Computed values

With PBEsol+DMFT, we obtain for ScNbMnFe (F-43m) a maximum long-time d-shell magnetic moment in the paramagnetic phase of 0.551 Bohr magnetons, a largest equal-time local magnetic moment of any d shell of 1.949 Bohr magnetons and a mass enhancement factor of 1.468.

Calculations on Ni₂AgSn (Ama2, orthorhombic) (pressurized to 4 GPa) with PBEsol+DMFT yield a maximum long-time d-shell magnetic moment in the paramagnetic phase of 0.109 Bohr magnetons, a largest equal-time local magnetic moment of any d shell of 0.979 Bohr magnetons and a mass enhancement factor of 1.480.